Within r²SCAN+rVV10//rev-vdW-DF2, an adlayer of iPr-amd on Al/Cu-terminated θ-CuAl2(101) (1.88 nm² cell, iPr-amd: N,N'-diisopropylacetamidinate) (remark: not checked against measurements) is found to have a mean formation energy per adsorbate (0.5 per nm², against CH4(g), NH3(g) and H2(g)) of 5.87 eV, a mean formation energy per adsorbate (1.1 per nm², against CH4(g), NH3(g) and H2(g)) of 5.94 eV and a mean formation energy per adsorbate (1.6 per nm², against CH4(g), NH3(g) and H2(g)) of 6.09 eV.

Within RPBE//rev-vdW-DF2, an adlayer of atomic H on Al-terminated Ni2Al3(10-11) (1.21 nm² cell) (remark: not checked against measurements; the surface itself rearranges; at best metastable in rev-vdW-DF2) is found to have a mean formation energy per adsorbate (24.0 per nm², against H2(g)) of 0.13 eV.

a NH2 overlayer on Al-terminated D023-ZrAl3(110) (cell cross-section 1.47 nm^2) was studied in RPBE//rev-vdW-DF2 (remark: not checked against measurements; the surface itself rearranges; at best metastable in rev-vdW-DF2; lies above a mixture of thinner and denser layers in rev-vdW-DF2; may be far too high, as forms that rebuild the surface were set aside), where its mean formation energy per adsorbate (15.0 per nm², against NH3(g) and H2(g)) equals 0.14 eV.

Within r²SCAN+rVV10//rev-vdW-DF2, an ethylcyclopentadienyl (EtCp) adlayer on Rh(100) (cell cross-section 1.82 nm^2) (remark: not checked against measurements; a forced packing, past saturation) is found to have a mean formation energy per adsorbate (3.9 per nm², against CH4(g) and H2(g)) of 6.08 eV.

an adlayer of NH2 on Al/Cu-terminated η2-CuAl(001) (axes b < c < a) (cell cross-section 1.23 nm^2) was studied in r²SCAN+rVV10//rev-vdW-DF2 (remark: not checked against measurements; the surface itself rearranges; at best metastable in rev-vdW-DF2; may be far too high, as forms that rebuild the surface were set aside), where its mean formation energy per adsorbate (9.7 per nm², against NH3(g) and H2(g)) equals -0.78 eV.

Within rev-vdW-DF2, an adlayer of CN on Al-terminated NiAl(100) (1.0 nm² cell) (remark: not checked against measurements) is found to have a mean formation energy per adsorbate (1.0 per nm², against CH4(g), NH3(g) and H2(g)) of 1.48 eV, a mean formation energy per adsorbate (3.0 per nm², against CH4(g), NH3(g) and H2(g)) of 1.67 eV, a mean formation energy per adsorbate (4.0 per nm², against CH4(g), NH3(g) and H2(g)) of 1.74 eV, a mean formation energy per adsorbate (6.0 per nm², against CH4(g), NH3(g) and H2(g)) of 1.84 eV, a mean formation energy per adsorbate (7.0 per nm², against CH4(g), NH3(g) and H2(g)) of 1.93 eV and a mean formation energy per adsorbate (8.0 per nm², against CH4(g), NH3(g) and H2(g)) of 2.04 eV.

Within RPBE//rev-vdW-DF2, adsorbed layer of Si atoms on Ir(100) (cell cross-section 1.19 nm^2) (remark: at best metastable in rev-vdW-DF2) is found to have a mean formation energy per adsorbate (13.4 per nm², against SiH4(g) and H2(g)) of -1.02 eV.

Within r²SCAN+rVV10//rev-vdW-DF2, an adlayer of atomic N on Si/Ti-terminated Ti5Si3(0001) (1.44 nm² cell) (remark: not checked against measurements; run without spin, with rev-vdW-DF2's change with spin added; the program warned about an electronic state) is found to have a mean formation energy per adsorbate (0.7 per nm², against N2(g)) of -4.48 eV.